Formula & Case & Functional & Remark & Result \\
\hline
Li(O$_2$CH)(g) dissociating to Li(g) and O$_2$CH(g) & - & PBE0-D3(BJ)//ωB97X-D3(BJ) & not checked against measurements & bond dissociation energy at 0 K 5.05 eV \\
TiN(111), with a full layer of NH in the places of the next N & reaction N-H* + MoO2Cl2 → N-MoO2Cl* + HCl, 0.93 nm² cell & r2SCAN+rVV10 & this method missed its lab check on barriers & transition-state energy (relative to the separated reactants) 0.14 eV \\
surface reaction cyclo[CH$_2$CH$_2$CH$_2$CHCHCH](ads) → chd(ads) + H(ads) on Mo(110) & chd: 1,3-cyclohexadiene & r2SCAN+rVV10//rev-vdW-DF2 & the same calculation in rev-vdW-DF2 missed its lab check & activation barrier from the adsorbed reactant 0.33 eV \\
zinc-blende SiGe & Fe interstitial defect (Fe$_{i}$), an ordered alloy, charge +1, spin 3/2, about C3v symmetry, nucleus: Ge with 4 Si at 2.38 to 2.40 Å, 4.89 Å from the atom with the most spin & PBEsol on HSE06 geometries & - & net spin on the atom (in its Voronoi cell) 0.024 electrons \\
sinoite (Si$_2$N$_2$O) & Si vacancy defect (VSi), overall spin moment 0 μB when the defect charge is 0, 1 μB when it is -1, metastable arrangement when it is -1 & r2SCAN + one-dimensional multiphonon theory with HSE06 coupling & one charge is never the lowest (negative U); other routes probably dominate; such values missed their lab check badly, and real capture can be far faster & direct multiphonon capture cross-section at 300 K (hole capture at charge -1) 2.5e-18 cm² \\
gaseous Y(nacnac)3 & nacnac: N,N'-dimethyl-2,4-pentanediiminato & PBE0-D3(BJ) & - & shortest Y-N distance (centre to ligand) 2.332 Å; longest Y-N distance (centre to ligand) 2.387 Å; intrinsic atomic orbital charge on the central Y 1.28 e; Bader charge on the central Y 2.22 e \\
interstitial H in amorphous In-Ga-Zn-O with an In:Ga:Zn atomic ratio of 2:1:1 & charge state -1, H forms a hydroxyl on an O with one Zn (2.04 Å) and two In neighbours (2.19, 2.48 Å), nearest other O 2.1 Å from H & r2SCAN & a learned potential made the glass; this method's wavenumbers just missed their lab check & harmonic O-H stretch wavenumber 3452 cm-1; O-H bond length 0.981 Å; Bader charge of H 0.61 e \\
wurtzite Al$_{0.75}$Sc$_{0.25}$N with 2.08% Ca on the cation sublattice and 2.08% O on the anion sublattice & zero stress, single Al$_{35}$Sc$_{12}$CaN$_{47}$O SQS, monodomain state & r2SCAN+rVV10 & - & clamped-ion piezoelectric constant e33 -0.48 C/m²; internal-strain part of the piezoelectric constant e33 2.78 C/m²; clamped-ion elastic constant C33 380 GPa \\